Simulation summary

Q: What does PBE+U give for RbV4O8 (Cm)?
A: The formation energy per atom is -2.5 eV atom⁻¹.

Task: estimate the PBE+D3(BJ) result for YAsSe2Te2 (P-6m2).
Answer: D_calc 5.928 g/cm³, average nearest-neighbor distance 2.870 Å, a-axis lattice constant 4.025 Å, unit-cell edge length c 11.52 Å and mean distance between the arsenic site and the 6 closest atoms 2.899 Å

Task: estimate the PBE result for GaAlBi2 (P-4m2) (+1.5% [100]/[001] shear strain).
Answer: energy difference ΔE with respect to the unstrained lattice 0.482 meV/atom and shear stress 0.340 GPa

Q: What does PET-OMAD-S (machine-learned potential) give for HfZrTi2S8 (C2/m)?
A: The compression modulus is 45 GPa.

Task: estimate the PBEsol result for NaLi2F3 (P2/m) (ε_biax = -1% in the (010) plane).
Answer: energy difference ΔE with respect to the unstrained lattice 1.147 meV/atom and ⟨σ_∥⟩ (tension positive) -1.339 GPa

Q: What does HSE06@PBE give for La2LuAlO6 (Cm)?
A: The calculated smallest direct gap is 5.008 eV.

Task: estimate the PBE+D2 result for InGaB2N4 (P-42m) (remark: doubtful: it includes the strain energy of another functional's geometry).
Answer: formation energy per atom -0.3 eV atom⁻¹

Task: estimate the PBEsol result for ZrCd2 (I4/mmm) (+3% (001) biaxial strain, out-of-plane dimension fixed) (remark: without LO-TO splitting).
Answer: highest Γ-point phonon frequency 140 cm-1